At the r2SCAN+rVV10 level, ordered In0.75Ga0.25S [Pm] shows a formation energy from the elements of -0.69 eV per atom.

At the HSE06+D3 level, caesium tribromide (CsBr3) [P63/mmc] shows a mean atomic volume of 33.6 Å^3/atom.

At the r²SCAN level, KInSb3P [P21/m] shows a bulk modulus K of 25 GPa.

According to HSE06, Hf2TiO6 [P42/mnm] (temperature: 300) has a lattice thermal conductivity along the c axis at 300 K (BTE, HSE06) of 8.07 W m⁻¹ K⁻¹.

At the r²SCAN level, Y2Zr2O7 [Ama2] shows a theoretical direct gap E_g^dir of 4.19 eV.

According to r²SCAN, AgBSe2 [I-42d] has a formation energy from the elements of -0.13 eV per atom.

According to r²SCAN, TiRu7O16(100) surface [Immm] has a specific surface energy of 1.11 J/m^2.

According to r2SCAN+rVV10, CaPbCu2SnTe4(011) surface [P1] has a specific surface energy of 0.42 J/m^2.